Relaxed structures from a DFT study of Ru(EtCp)(dmpd) adsorbed on Ru(10-15) precovered with 5.9 CO per nm²

They can include metastable forms and reference structures, such as a clean host or a free molecule. Learned potentials proposed many of the starting structures, and made any amorphous part.

A slab (C24H20O10Ru101), relaxed in rev-vdW-DF2 with the first 50 atoms held:
155
Lattice="14.2115 0 0 -6.4626 11.9131 0 0 0 30" pbc="T T F"
Ru 7.378 0.919 6
Ru 6.086 3.301 6
Ru 4.793 5.684 6
Ru 3.501 8.067 6
Ru 2.208 10.449 6
Ru 0.273 0.148 6.134
Ru -1.02 2.53 6.134
Ru -2.312 4.913 6.134
Ru -3.605 7.296 6.134
Ru -4.897 9.678 6.134
Ru 4.793 1.058 6.803
Ru 3.501 3.441 6.803
Ru 2.208 5.824 6.803
Ru 0.916 8.206 6.803
Ru -0.377 10.589 6.803
Ru 11.899 0.287 6.937
Ru 10.607 2.67 6.937
Ru 9.314 5.053 6.937
Ru 8.022 7.435 6.937
Ru 6.729 9.818 6.937
Ru 2.208 1.198 7.607
Ru 0.916 3.581 7.607
Ru -0.377 5.963 7.607
Ru -1.669 8.346 7.607
Ru -2.962 10.729 7.607
Ru 9.314 0.427 7.741
Ru 8.022 2.81 7.741
Ru 6.729 5.192 7.741
Ru 5.437 7.575 7.741
Ru 4.144 9.957 7.741
Ru -0.377 1.338 8.411
Ru -1.669 3.72 8.411
Ru -2.962 6.103 8.411
Ru -4.254 8.485 8.411
Ru -5.547 10.868 8.411
Ru 6.729 0.567 8.544
Ru 5.437 2.949 8.544
Ru 4.144 5.332 8.544
Ru 2.852 7.714 8.544
Ru 1.559 10.097 8.544
Ru 11.25 1.477 9.214
Ru 9.957 3.86 9.214
Ru 8.665 6.242 9.214
Ru 7.372 8.625 9.214
Ru 6.08 11.008 9.214
Ru 4.144 0.706 9.348
Ru 2.852 3.089 9.348
Ru 1.559 5.471 9.348
Ru 0.267 7.854 9.348
Ru -1.026 10.237 9.348
Ru 8.655 1.607 9.989
Ru 7.364 4.002 10.001
Ru 6.082 6.374 10.003
Ru 4.771 8.766 10.001
Ru 3.487 11.149 10
Ru 1.567 0.837 10.118
Ru 0.265 3.224 10.116
Ru -1.027 5.636 10.149
Ru -2.331 7.993 10.113
Ru -3.604 10.372 10.147
Ru 6.095 1.767 10.785
Ru 4.782 4.142 10.791
Ru 3.49 6.527 10.77
Ru 2.202 8.897 10.795
Ru 0.884 11.287 10.778
Ru 13.17 0.978 10.918
Ru 11.875 3.343 10.895
Ru 10.597 5.758 10.927
Ru 9.304 8.117 10.921
Ru 7.988 10.512 10.899
Ru 3.476 1.9 11.611
Ru 2.147 4.26 11.603
Ru 0.897 6.667 11.594
Ru -1.721 11.407 11.633
Ru 10.597 1.13 11.692
Ru 9.32 3.515 11.682
Ru 8.014 5.894 11.702
Ru 6.695 8.264 11.694
Ru -0.414 9.034 11.688
Ru 5.426 10.65 11.69
Ru -0.428 4.41 12.328
Ru -4.309 11.518 12.342
Ru -2.974 9.134 12.368
Ru 8.001 1.278 12.509
Ru 0.94 2.027 12.452
Ru 5.432 6.057 12.514
Ru -1.623 6.757 12.528
Ru 4.163 8.379 12.451
Ru 6.768 3.688 12.617
Ru 2.846 10.805 12.566
Ru 12.516 2.163 13.216
Ru 11.189 4.515 13.183
Ru 9.938 6.941 13.241
Ru 8.642 9.323 13.163
Ru 0.291 10.96 13.243
Ru 7.375 11.678 13.184
Ru 5.446 1.387 13.266
Ru 4.08 3.868 13.333
Ru 2.86 6.195 13.294
Ru 1.534 8.629 13.261
H 0.08 5.011 14.03
C 6.537 5.13 14.031
C 7.542 2.531 14.11
C -0.628 5.934 14.244
C 1.284 2.126 14.306
C 3.416 11.133 14.334
Ru -0.924 8.749 14.359
C 7.11 10.048 14.399
C 11.175 2.924 14.566
C 12.899 0.851 14.735
C 4.546 2.496 14.708
C 10.304 5.609 14.745
C 8.867 7.869 14.688
H -1.948 11.659 14.793
H -1.415 5.494 14.877
C 1.616 7.214 14.877
C 0.178 6.833 15.138
H -3.768 9.74 15.05
O 6.738 5.401 15.163
H 1.775 8.327 15.171
O 7.786 2.51 15.268
H 2.027 4.499 15.332
C 2.925 5.115 15.257
O 6.429 9.669 15.279
C -1.762 10.698 15.276
C 2.831 6.544 15.379
C -2.745 9.67 15.407
O 3.714 11.302 15.441
O 1.447 2.188 15.455
H 0.833 11.835 15.45
O 10.645 2.652 15.574
H 3.805 4.677 15.744
H 3.965 8.37 15.707
O 8.555 7.806 15.819
O 12.827 0.728 15.898
O 4.433 2.261 15.869
O 10.254 5.508 15.917
H 4.883 6.87 15.995
C -0.603 10.345 16.046
C 3.895 7.339 16.088
C -2.189 8.636 16.211
C 0.587 11.203 16.333
H -2.706 7.732 16.525
H 1.469 10.572 16.519
H 0.338 5.264 16.596
C 0.025 6.324 16.581
C -0.878 9.072 16.609
H -1.011 6.348 16.945
H 3.65 7.395 17.165
H 5.944 0.882 17.344
H 0.677 6.847 17.293
H -0.21 8.561 17.29
C 6.8 0.22 17.53
H 7.686 0.845 17.703
H 0.135 11.545 18.438

A slab (C24H20O10Ru101), relaxed in rev-vdW-DF2 with the first 50 atoms held:
155
Lattice="14.2115 0 0 -6.4626 11.9131 0 0 0 30" pbc="T T F"
Ru 7.378 0.919 6
Ru 6.086 3.301 6
Ru 4.793 5.684 6
Ru 3.501 8.067 6
Ru 2.208 10.449 6
Ru 0.273 0.148 6.134
Ru -1.02 2.53 6.134
Ru -2.312 4.913 6.134
Ru -3.605 7.296 6.134
Ru -4.897 9.678 6.134
Ru 4.793 1.058 6.803
Ru 3.501 3.441 6.803
Ru 2.208 5.824 6.803
Ru 0.916 8.206 6.803
Ru -0.377 10.589 6.803
Ru 11.899 0.287 6.937
Ru 10.607 2.67 6.937
Ru 9.314 5.053 6.937
Ru 8.022 7.435 6.937
Ru 6.729 9.818 6.937
Ru 2.208 1.198 7.607
Ru 0.916 3.581 7.607
Ru -0.377 5.963 7.607
Ru -1.669 8.346 7.607
Ru -2.962 10.729 7.607
Ru 9.314 0.427 7.741
Ru 8.022 2.81 7.741
Ru 6.729 5.192 7.741
Ru 5.437 7.575 7.741
Ru 4.144 9.957 7.741
Ru -0.377 1.338 8.411
Ru -1.669 3.72 8.411
Ru -2.962 6.103 8.411
Ru -4.254 8.485 8.411
Ru -5.547 10.868 8.411
Ru 6.729 0.567 8.544
Ru 5.437 2.949 8.544
Ru 4.144 5.332 8.544
Ru 2.852 7.714 8.544
Ru 1.559 10.097 8.544
Ru 11.25 1.477 9.214
Ru 9.957 3.86 9.214
Ru 8.665 6.242 9.214
Ru 7.372 8.625 9.214
Ru 6.08 11.008 9.214
Ru 4.144 0.706 9.348
Ru 2.852 3.089 9.348
Ru 1.559 5.471 9.348
Ru 0.267 7.854 9.348
Ru -1.026 10.237 9.348
Ru 8.66 1.604 10.006
Ru 7.362 4.007 10.009
Ru 6.073 6.387 9.991
Ru 4.781 8.767 9.994
Ru 3.49 11.138 10.002
Ru 1.565 0.839 10.115
Ru 0.27 3.223 10.119
Ru -1.021 5.636 10.145
Ru -2.326 7.994 10.114
Ru -3.601 10.371 10.141
Ru 6.093 1.756 10.761
Ru 4.779 4.123 10.782
Ru 3.494 6.527 10.781
Ru 2.186 8.896 10.809
Ru 0.88 11.29 10.794
Ru 13.16 0.986 10.905
Ru 11.864 3.341 10.903
Ru 10.598 5.757 10.931
Ru 9.299 8.11 10.901
Ru 7.995 10.516 10.902
Ru 3.456 1.898 11.634
Ru 2.171 4.267 11.611
Ru 0.903 6.662 11.598
Ru -1.709 11.4 11.632
Ru 10.591 1.12 11.691
Ru 9.295 3.513 11.699
Ru 8.013 5.885 11.689
Ru 6.724 8.279 11.681
Ru -0.404 9.031 11.705
Ru 5.443 10.654 11.69
Ru -0.436 4.4 12.324
Ru -4.253 11.542 12.324
Ru 0.922 2.003 12.446
Ru -2.991 9.13 12.368
Ru 7.962 1.27 12.461
Ru 6.688 3.594 12.463
Ru -1.638 6.748 12.512
Ru 4.19 8.413 12.549
Ru 5.453 5.991 12.562
Ru 2.814 10.809 12.579
Ru 12.493 2.156 13.202
Ru 11.189 4.511 13.168
Ru 9.91 6.921 13.238
Ru 8.678 9.316 13.176
Ru 7.375 11.707 13.211
Ru 5.448 1.456 13.284
Ru 4.127 3.801 13.251
Ru 2.836 6.176 13.299
Ru 1.526 8.596 13.299
Ru 0.288 10.955 13.263
H 0.007 4.902 14.039
C -0.707 5.839 14.205
C 5.041 8.732 14.207
C 1.469 1.868 14.253
C 6.202 5.723 14.281
C 10.984 2.81 14.412
Ru -0.929 8.691 14.365
C 3.273 11.2 14.368
C 12.83 0.748 14.726
C 10.152 5.591 14.715
C 8.777 7.917 14.678
C 8.168 10.619 14.74
H -1.512 5.403 14.828
C 1.553 7.049 14.886
H -1.818 11.627 14.88
C 5.75 2.125 15.024
H 1.824 4.266 14.986
H -3.73 9.764 14.968
C 2.744 4.847 15.065
C 0.088 6.735 15.109
O 5.535 8.937 15.235
O 10.283 2.482 15.296
H 1.758 8.113 15.264
C -1.704 10.638 15.327
O 1.797 1.782 15.366
O 6.603 5.562 15.36
C 2.683 6.249 15.411
C -2.731 9.645 15.367
O 3.528 11.377 15.485
H 3.562 4.291 15.562
O 8.432 7.771 15.791
H 0.828 11.765 15.801
O 12.613 0.681 15.876
O 10.037 5.384 15.868
O 8.375 10.694 15.896
O 5.928 2.516 16.108
C -0.607 10.21 16.146
C -2.262 8.561 16.161
H 4.61 6.423 16.411
H -2.83 7.671 16.422
H 3.64 7.921 16.411
H 0.224 5.139 16.538
C -0.087 6.2 16.544
C 3.591 6.827 16.459
C -0.961 8.93 16.641
C 0.584 11.008 16.568
H 1.466 10.354 16.655
H -1.128 6.222 16.896
H 0.557 6.705 17.276
H -0.351 8.371 17.338
H 3.181 6.555 17.45
H 5.915 0.458 17.852
C 0.326 11.708 17.911
H 7.661 0.402 18.189
H 0.146 10.97 18.707

A slab (C24H20O10Ru101), relaxed in rev-vdW-DF2 with the first 50 atoms held:
155
Lattice="14.2115 0 0 -6.4626 11.9131 0 0 0 30" pbc="T T F"
Ru 7.378 0.919 6
Ru 6.086 3.301 6
Ru 4.793 5.684 6
Ru 3.501 8.067 6
Ru 2.208 10.449 6
Ru 0.273 0.148 6.134
Ru -1.02 2.53 6.134
Ru -2.312 4.913 6.134
Ru -3.605 7.296 6.134
Ru -4.897 9.678 6.134
Ru 4.793 1.058 6.803
Ru 3.501 3.441 6.803
Ru 2.208 5.824 6.803
Ru 0.916 8.206 6.803
Ru -0.377 10.589 6.803
Ru 11.899 0.287 6.937
Ru 10.607 2.67 6.937
Ru 9.314 5.053 6.937
Ru 8.022 7.435 6.937
Ru 6.729 9.818 6.937
Ru 2.208 1.198 7.607
Ru 0.916 3.581 7.607
Ru -0.377 5.963 7.607
Ru -1.669 8.346 7.607
Ru -2.962 10.729 7.607
Ru 9.314 0.427 7.741
Ru 8.022 2.81 7.741
Ru 6.729 5.192 7.741
Ru 5.437 7.575 7.741
Ru 4.144 9.957 7.741
Ru -0.377 1.338 8.411
Ru -1.669 3.72 8.411
Ru -2.962 6.103 8.411
Ru -4.254 8.485 8.411
Ru -5.547 10.868 8.411
Ru 6.729 0.567 8.544
Ru 5.437 2.949 8.544
Ru 4.144 5.332 8.544
Ru 2.852 7.714 8.544
Ru 1.559 10.097 8.544
Ru 11.25 1.477 9.214
Ru 9.957 3.86 9.214
Ru 8.665 6.242 9.214
Ru 7.372 8.625 9.214
Ru 6.08 11.008 9.214
Ru 4.144 0.706 9.348
Ru 2.852 3.089 9.348
Ru 1.559 5.471 9.348
Ru 0.267 7.854 9.348
Ru -1.026 10.237 9.348
Ru 8.651 1.618 9.993
Ru 7.356 3.999 9.998
Ru 6.083 6.372 10.006
Ru 4.776 8.762 10.008
Ru 3.482 11.146 10.004
Ru 1.569 0.852 10.127
Ru 0.278 3.219 10.128
Ru -1.026 5.63 10.134
Ru -2.329 7.993 10.107
Ru -3.606 10.373 10.127
Ru 6.093 1.757 10.813
Ru 4.772 4.135 10.778
Ru 3.502 6.53 10.794
Ru 2.193 8.894 10.773
Ru 0.889 11.29 10.797
Ru 13.171 0.978 10.915
Ru 11.867 3.357 10.9
Ru 10.586 5.754 10.924
Ru 9.297 8.118 10.931
Ru 7.993 10.496 10.9
Ru 3.461 1.873 11.647
Ru 2.146 4.269 11.605
Ru 0.898 6.652 11.594
Ru -0.376 9.04 11.617
Ru -1.716 11.398 11.605
Ru 10.572 1.116 11.703
Ru 9.308 3.512 11.688
Ru 8.02 5.883 11.697
Ru 6.726 8.28 11.711
Ru 5.43 10.662 11.684
Ru 0.882 2.011 12.344
Ru -0.411 4.41 12.321
Ru -4.305 11.52 12.317
Ru -2.939 9.158 12.354
Ru 8.069 1.278 12.513
Ru -1.664 6.733 12.481
Ru 4.161 8.4 12.511
Ru 6.711 3.655 12.594
Ru 5.468 6.085 12.599
Ru 2.846 10.781 12.572
Ru 12.529 2.202 13.173
Ru 11.174 4.536 13.169
Ru 9.982 6.958 13.219
Ru 8.727 9.372 13.229
Ru 7.442 11.701 13.193
Ru 5.429 1.351 13.309
Ru 4.08 3.804 13.295
Ru 2.772 6.147 13.321
Ru 1.539 8.562 13.251
Ru 0.243 10.88 13.335
C 5.608 7.69 13.844
C 3.498 1.913 13.853
C 7.448 2.483 14.092
H -0.05 4.94 14.088
C 6.027 4.906 14.159
C -0.795 5.835 14.23
Ru -0.955 8.686 14.158
C 3.794 10.901 14.208
C 9.783 5.423 14.54
C -0.573 1.275 14.641
C 11.297 2.767 14.604
O 2.701 1.477 14.664
C 9.395 8.183 14.781
C 7.762 10.445 14.779
H -1.597 5.385 14.851
C 1.431 7.061 14.908
O 5.955 8.019 14.927
H -3.081 10.827 14.887
H 1.64 4.229 14.983
C -0.936 11.571 15.005
C 2.556 4.814 15.095
C -0.071 6.847 15.08
C -2.049 10.596 15.145
O 7.704 2.531 15.249
O 4.349 10.967 15.225
H 5.33 0.738 15.273
O 6.136 4.936 15.34
H 1.695 8.105 15.27
C 2.52 6.214 15.433
O 9.262 5.107 15.54
O 10.771 2.574 15.63
H 3.369 4.249 15.585
C 0.237 10.929 15.608
H 8.357 0.416 15.679
O -0.242 1.496 15.749
O 7.572 10.353 15.929
O 9.519 8.197 15.951
C -1.65 9.542 16.018
C -0.232 9.644 16.122
H 3.689 7.873 16.203
C 1.396 11.587 16.308
H 4.474 6.282 16.376
C 3.51 6.806 16.397
H -2.317 8.857 16.541
H 2.144 10.81 16.537
C -0.421 6.58 16.553
H -1.505 6.646 16.732
H -0.109 5.549 16.804
H 0.392 9.053 16.786
H 0.092 7.243 17.26
H 6.685 1.153 17.41
H 3.099 6.712 17.419
C 7.398 0.342 17.614
H 8.262 0.782 18.131
H 0.455 11.531 18.29

A slab (C24H20O10Ru101), relaxed in rev-vdW-DF2 with the first 50 atoms held:
155
Lattice="14.2115 0 0 -6.4626 11.9131 0 0 0 30" pbc="T T F"
Ru 7.378 0.919 6
Ru 6.086 3.301 6
Ru 4.793 5.684 6
Ru 3.501 8.067 6
Ru 2.208 10.449 6
Ru 0.273 0.148 6.134
Ru -1.02 2.53 6.134
Ru -2.312 4.913 6.134
Ru -3.605 7.296 6.134
Ru -4.897 9.678 6.134
Ru 4.793 1.058 6.803
Ru 3.501 3.441 6.803
Ru 2.208 5.824 6.803
Ru 0.916 8.206 6.803
Ru -0.377 10.589 6.803
Ru 11.899 0.287 6.937
Ru 10.607 2.67 6.937
Ru 9.314 5.053 6.937
Ru 8.022 7.435 6.937
Ru 6.729 9.818 6.937
Ru 2.208 1.198 7.607
Ru 0.916 3.581 7.607
Ru -0.377 5.963 7.607
Ru -1.669 8.346 7.607
Ru -2.962 10.729 7.607
Ru 9.314 0.427 7.741
Ru 8.022 2.81 7.741
Ru 6.729 5.192 7.741
Ru 5.437 7.575 7.741
Ru 4.144 9.957 7.741
Ru -0.377 1.338 8.411
Ru -1.669 3.72 8.411
Ru -2.962 6.103 8.411
Ru -4.254 8.485 8.411
Ru -5.547 10.868 8.411
Ru 6.729 0.567 8.544
Ru 5.437 2.949 8.544
Ru 4.144 5.332 8.544
Ru 2.852 7.714 8.544
Ru 1.559 10.097 8.544
Ru 11.25 1.477 9.214
Ru 9.957 3.86 9.214
Ru 8.665 6.242 9.214
Ru 7.372 8.625 9.214
Ru 6.08 11.008 9.214
Ru 4.144 0.706 9.348
Ru 2.852 3.089 9.348
Ru 1.559 5.471 9.348
Ru 0.267 7.854 9.348
Ru -1.026 10.237 9.348
Ru 8.662 1.606 9.998
Ru 7.365 3.996 10.012
Ru 6.075 6.386 10.004
Ru 4.779 8.77 9.991
Ru 3.483 11.143 10.001
Ru 1.56 0.852 10.123
Ru 0.275 3.218 10.126
Ru -1.022 5.635 10.139
Ru -2.324 7.996 10.119
Ru -3.602 10.367 10.134
Ru 6.082 1.766 10.748
Ru 4.784 4.136 10.793
Ru 3.494 6.518 10.774
Ru 2.191 8.896 10.807
Ru 0.872 11.275 10.796
Ru 13.166 0.972 10.892
Ru 11.869 3.352 10.914
Ru 10.588 5.746 10.916
Ru 9.301 8.123 10.912
Ru 7.996 10.499 10.906
Ru 3.459 1.903 11.624
Ru 2.157 4.264 11.62
Ru 0.899 6.665 11.594
Ru -1.69 11.412 11.624
Ru 10.598 1.12 11.687
Ru 9.31 3.51 11.687
Ru 7.989 5.881 11.706
Ru 6.725 8.276 11.684
Ru -0.402 9.039 11.717
Ru 5.437 10.661 11.687
Ru 0.849 2.028 12.34
Ru -0.396 4.409 12.321
Ru -2.983 9.14 12.367
Ru -4.269 11.596 12.424
Ru 6.653 3.651 12.466
Ru 5.406 5.974 12.466
Ru -1.677 6.752 12.497
Ru 4.199 8.386 12.548
Ru 8.008 1.291 12.563
Ru 2.82 10.769 12.573
Ru 12.537 2.176 13.226
Ru 11.177 4.545 13.169
Ru 9.908 6.918 13.194
Ru 8.657 9.296 13.205
Ru 7.342 11.722 13.21
Ru 5.433 1.49 13.286
Ru 4.139 3.828 13.254
Ru 2.851 6.145 13.297
Ru 1.532 8.567 13.302
Ru 0.287 10.942 13.283
C 2.333 0.491 14.143
H -0.05 4.894 14.056
C -0.717 5.87 14.2
C 5.127 8.43 14.191
C 8.529 1.695 14.334
C 9.656 5.24 14.396
Ru -0.918 8.66 14.369
C 3.377 10.854 14.377
C 12.795 0.727 14.73
C 8.759 7.858 14.66
C 11.731 3.182 14.751
H -1.547 5.479 14.817
C 7.94 10.452 14.762
H 1.709 4.177 14.881
C 1.574 7.007 14.912
H -3.693 9.835 14.889
H -1.661 11.605 14.882
C 2.647 4.727 15.004
C 5.502 2.158 15.05
C 0.098 6.728 15.115
O 2.414 0.929 15.221
O 5.643 8.497 15.228
O 8.992 4.859 15.287
H 1.816 8.036 15.329
C -2.709 9.666 15.314
C -1.625 10.605 15.318
O 8.819 1.894 15.437
C 2.654 6.119 15.4
H 3.429 4.123 15.504
O 3.662 10.879 15.5
O 8.439 7.636 15.769
H 0.94 11.575 15.83
O 12.503 0.593 15.857
O 11.619 3.3 15.914
O 7.993 10.474 15.934
C -2.323 8.562 16.128
O 5.545 2.512 16.162
C -0.588 10.122 16.182
H 4.63 6.154 16.296
C 3.629 6.587 16.443
H -2.939 7.696 16.362
H 0.218 5.115 16.527
C -0.092 6.176 16.543
H 3.721 7.679 16.471
C 0.63 10.869 16.621
C -1.032 8.869 16.668
H 1.471 10.174 16.767
H -1.137 6.192 16.883
H 0.545 6.675 17.285
H 3.268 6.252 17.433
H -0.485 8.279 17.391
H 5.998 0.447 17.788
C 0.365 11.651 17.917
H 7.723 0.307 18.199
H 0.11 10.968 18.741

A slab (C24H20O10Ru101, net moment 0.6 μB), relaxed in rev-vdW-DF2 with the first 50 atoms held:
155
Lattice="14.2115 0 0 -6.4626 11.9131 0 0 0 30" pbc="T T F"
Ru 7.378 0.919 6
Ru 6.086 3.301 6
Ru 4.793 5.684 6
Ru 3.501 8.067 6
Ru 2.208 10.449 6
Ru 0.273 0.148 6.134
Ru -1.02 2.53 6.134
Ru -2.312 4.913 6.134
Ru -3.605 7.296 6.134
Ru -4.897 9.678 6.134
Ru 4.793 1.058 6.803
Ru 3.501 3.441 6.803
Ru 2.208 5.824 6.803
Ru 0.916 8.206 6.803
Ru -0.377 10.589 6.803
Ru 11.899 0.287 6.937
Ru 10.607 2.67 6.937
Ru 9.314 5.053 6.937
Ru 8.022 7.435 6.937
Ru 6.729 9.818 6.937
Ru 2.208 1.198 7.607
Ru 0.916 3.581 7.607
Ru -0.377 5.963 7.607
Ru -1.669 8.346 7.607
Ru -2.962 10.729 7.607
Ru 9.314 0.427 7.741
Ru 8.022 2.81 7.741
Ru 6.729 5.192 7.741
Ru 5.437 7.575 7.741
Ru 4.144 9.957 7.741
Ru -0.377 1.338 8.411
Ru -1.669 3.72 8.411
Ru -2.962 6.103 8.411
Ru -4.254 8.485 8.411
Ru -5.547 10.868 8.411
Ru 6.729 0.567 8.544
Ru 5.437 2.949 8.544
Ru 4.144 5.332 8.544
Ru 2.852 7.714 8.544
Ru 1.559 10.097 8.544
Ru 11.25 1.477 9.214
Ru 9.957 3.86 9.214
Ru 8.665 6.242 9.214
Ru 7.372 8.625 9.214
Ru 6.08 11.008 9.214
Ru 4.144 0.706 9.348
Ru 2.852 3.089 9.348
Ru 1.559 5.471 9.348
Ru 0.267 7.854 9.348
Ru -1.026 10.237 9.348
Ru 8.67 1.618 10.019
Ru 7.378 4.005 10.018
Ru 6.085 6.389 10.024
Ru 4.792 8.767 10.022
Ru 3.505 11.152 10.023
Ru 1.563 0.846 10.13
Ru 0.265 3.225 10.129
Ru -1.03 5.612 10.13
Ru -2.314 7.99 10.134
Ru -3.615 10.374 10.126
Ru 6.079 1.754 10.765
Ru 4.784 4.144 10.771
Ru 3.487 6.522 10.762
Ru 2.204 8.901 10.767
Ru 0.904 11.289 10.767
Ru 13.172 0.981 10.936
Ru 11.869 3.357 10.923
Ru 10.579 5.737 10.924
Ru 9.295 8.124 10.936
Ru 7.99 10.502 10.902
Ru 3.464 1.88 11.627
Ru 2.163 4.268 11.599
Ru 0.878 6.64 11.595
Ru -0.413 9.025 11.632
Ru -1.714 11.403 11.586
Ru 10.579 1.106 11.716
Ru 9.285 3.492 11.707
Ru 7.978 5.885 11.72
Ru 6.704 8.257 11.712
Ru 5.404 10.642 11.716
Ru 0.932 2.048 12.342
Ru -0.401 4.404 12.341
Ru -1.703 6.794 12.349
Ru -2.946 9.195 12.34
Ru -4.288 11.556 12.337
Ru 7.987 1.246 12.463
Ru 6.705 3.637 12.481
Ru 5.393 6.023 12.473
Ru 4.106 8.383 12.476
Ru 2.827 10.785 12.48
Ru 12.609 2.228 13.189
Ru 11.262 4.568 13.186
Ru 10.026 6.976 13.186
Ru 8.722 9.364 13.185
Ru 7.442 11.74 13.179
Ru 5.459 1.434 13.322
Ru 4.188 3.787 13.313
Ru 1.579 8.586 13.319
Ru 0.3 10.936 13.332
Ru 2.834 6.16 13.368
C 9.86 5.401 14.507
C 7.337 10.16 14.503
C 11.266 2.954 14.558
C 5.497 2.955 14.704
C 1.521 10.091 14.747
C 5.939 0.142 14.843
C 13.289 1.007 14.751
C 3.334 4.879 14.847
C 1.923 7.222 14.827
C 9.284 8.154 14.752
O 10.726 2.643 15.55
O 9.247 5.103 15.461
O 6.75 9.853 15.47
O 5.931 3.217 15.769
O 1.933 10.286 15.836
O 13.326 1.034 15.924
O 9.257 8.121 15.926
O 5.727 0.039 15.994
O 3.175 4.649 15.992
H 6.56 6.651 16.042
O 1.581 7.161 15.956
H 3.738 8.242 16.59
H 5.2 5.949 16.915
C 6.118 6.539 17.054
C 4.564 8.635 17.178
H 7.3 4.789 17.539
C 5.753 7.911 17.532
H 3.897 10.741 17.592
C 4.638 9.956 17.719
C 7.103 5.788 17.946
H 8.067 6.313 18.013
H 2.445 5.947 18.171
C 6.55 8.796 18.328
C 5.863 10.044 18.453
H 7.521 8.558 18.756
H 3.789 5.034 18.902
H 6.698 5.675 18.964
H 1.777 8.071 18.966
H 6.223 10.922 18.983
C 2.907 5.652 19.121
Ru 4.599 8.496 19.382
H 2.177 5.024 19.658
C 2.499 8.062 19.786
C 3.236 6.857 19.964
H 2.233 8.712 20.618
H 4.957 5.84 20.717
C 4.411 6.787 20.779
H 6.996 6.746 21.331
C 5.124 7.856 21.414
C 4.626 9.19 21.456
H 3.591 9.417 21.703
H 7.159 8.456 21.814
H 5.334 9.961 21.772
C 6.525 7.563 21.894
H 6.498 7.275 22.958

A slab (C24H20O10Ru101), relaxed in rev-vdW-DF2 with the first 50 atoms held:
155
Lattice="14.2115 0 0 -6.4626 11.9131 0 0 0 30" pbc="T T F"
Ru 7.378 0.919 6
Ru 6.086 3.301 6
Ru 4.793 5.684 6
Ru 3.501 8.067 6
Ru 2.208 10.449 6
Ru 0.273 0.148 6.134
Ru -1.02 2.53 6.134
Ru -2.312 4.913 6.134
Ru -3.605 7.296 6.134
Ru -4.897 9.678 6.134
Ru 4.793 1.058 6.803
Ru 3.501 3.441 6.803
Ru 2.208 5.824 6.803
Ru 0.916 8.206 6.803
Ru -0.377 10.589 6.803
Ru 11.899 0.287 6.937
Ru 10.607 2.67 6.937
Ru 9.314 5.053 6.937
Ru 8.022 7.435 6.937
Ru 6.729 9.818 6.937
Ru 2.208 1.198 7.607
Ru 0.916 3.581 7.607
Ru -0.377 5.963 7.607
Ru -1.669 8.346 7.607
Ru -2.962 10.729 7.607
Ru 9.314 0.427 7.741
Ru 8.022 2.81 7.741
Ru 6.729 5.192 7.741
Ru 5.437 7.575 7.741
Ru 4.144 9.957 7.741
Ru -0.377 1.338 8.411
Ru -1.669 3.72 8.411
Ru -2.962 6.103 8.411
Ru -4.254 8.485 8.411
Ru -5.547 10.868 8.411
Ru 6.729 0.567 8.544
Ru 5.437 2.949 8.544
Ru 4.144 5.332 8.544
Ru 2.852 7.714 8.544
Ru 1.559 10.097 8.544
Ru 11.25 1.477 9.214
Ru 9.957 3.86 9.214
Ru 8.665 6.242 9.214
Ru 7.372 8.625 9.214
Ru 6.08 11.008 9.214
Ru 4.144 0.706 9.348
Ru 2.852 3.089 9.348
Ru 1.559 5.471 9.348
Ru 0.267 7.854 9.348
Ru -1.026 10.237 9.348
Ru 8.646 1.607 10.001
Ru 7.37 4.004 10.011
Ru 6.081 6.379 9.993
Ru 4.774 8.761 9.989
Ru 3.482 11.145 9.994
Ru 1.564 0.844 10.124
Ru 0.263 3.233 10.127
Ru -1.025 5.604 10.142
Ru -2.318 7.991 10.139
Ru -3.603 10.379 10.146
Ru 6.081 1.766 10.772
Ru 4.77 4.141 10.787
Ru 3.491 6.536 10.791
Ru 2.195 8.88 10.778
Ru 0.894 11.289 10.767
Ru 11.867 3.359 10.945
Ru 9.307 8.137 10.934
Ru 8.021 10.52 10.892
Ru 13.178 0.977 10.963
Ru 10.606 5.733 10.953
Ru 3.46 1.871 11.616
Ru 0.861 6.685 11.596
Ru -0.411 9.02 11.598
Ru -1.72 11.431 11.645
Ru 10.618 1.084 11.688
Ru 9.29 3.571 11.72
Ru 2.158 4.254 11.669
Ru 7.984 5.886 11.698
Ru 6.713 8.262 11.68
Ru 5.433 10.669 11.672
Ru 0.87 1.986 12.327
Ru -1.698 6.773 12.348
Ru -0.463 4.362 12.385
Ru -3.002 9.197 12.364
Ru -4.305 11.518 12.398
Ru 6.691 3.677 12.455
Ru 5.436 6.013 12.473
Ru 4.172 8.44 12.504
Ru 2.825 10.76 12.533
Ru 8.039 1.286 12.586
Ru 9.997 7.008 13.137
Ru 12.568 2.091 13.188
C 9.738 2.213 13.187
Ru 11.258 4.59 13.246
Ru 8.636 9.3 13.173
Ru 7.329 11.683 13.236
Ru 5.522 1.465 13.325
C 6.404 9.685 13.338
Ru 0.245 10.996 13.289
Ru 4.237 3.849 13.36
Ru 2.892 6.201 13.358
Ru 1.539 8.573 13.392
C 1.549 4.735 13.585
O 10.532 2.561 14.137
O 5.565 9.177 14.141
O 0.696 4.306 14.368
C 3.258 10.971 14.38
C 4.405 5.551 14.602
C 6.855 0.596 14.681
C 12.828 0.61 14.737
H 2.919 1.625 14.681
C 5.153 2.82 14.843
H -0.983 7.369 14.769
C 0.484 9.568 14.774
C 2.15 7.348 14.915
H 8.406 5.278 15.017
Ru -4.681 10.837 14.962
C -3.664 7.319 15.215
C 9.114 7.353 15.188
C 8.484 8.692 15.198
C -2.743 6.217 15.335
H -3.183 8.303 15.295
C 2.691 0.865 15.422
C 11.152 4.846 15.422
H 7.159 6.476 15.388
H -0.621 5.774 15.493
C -1.307 6.626 15.522
H 7.429 8.691 15.495
O 3.486 11.099 15.502
H -1.887 11.536 15.509
O 4.912 5.838 15.632
C 8.206 6.206 15.569
H 10.138 4.521 15.656
O 7.257 0.764 15.781
H 11.937 4.181 15.797
O 12.463 0.643 15.857
O 0.034 9.532 15.869
C -2.896 11.732 15.866
O 5.299 2.888 16.012
H 9.04 9.343 15.975
H 0.617 1.43 16.073
O 2.07 7.255 16.084
C 1.471 0.767 16.162
H -1.198 7.131 16.498
H 8.312 5.99 16.648
C -3.569 10.98 16.882
C -4.877 11.573 17.048
H -2.249 9.321 17.091
C -2.958 9.892 17.708
H -5.656 11.223 17.724
H -3.738 9.195 18.057
H -1.403 11.159 18.564
C -2.203 10.488 18.907
H -1.744 9.688 19.503
H -2.879 11.063 19.557
